With HSE06 on r2SCAN geometries, we obtain for an O atom (bonded to 1 Ga and 3 Zn; 2.62 Å from the defect) at an O vacancy holding one H (charge -1; as H on metal; the missing O was bonded to 1 Ga and 3 Zn; nearest metals Zn at 1.7 Å, Ga at 1.9 Å, Zn at 1.9 Å, Zn at 2.0 Å and Zn at 3.5 Å) in a-Ga-Zn-O (cation ratio Ga:Zn = 1:2) (remark: such values missed their lab check; a learned potential made the glass; it may ionize in a larger cell; metals trap two of the electrons, and in HSE06 such forms are almost never as stable as charge +1; the sign means little, as η is near 1) a ¹⁷O QCC (C_Q) of 2.56 MHz.